Formula	Space group	Theory	Result
YAl3S6	I41/amd	r²SCAN+rVV10	D_calc 2.96 g cm⁻³; E_hull (compound itself excluded from the hull) 110 meV atom⁻¹; E_coh 4.85 eV per atom
SrFeO(BO3)	Pnma	r²SCAN+U+rVV10	B0 126 GPa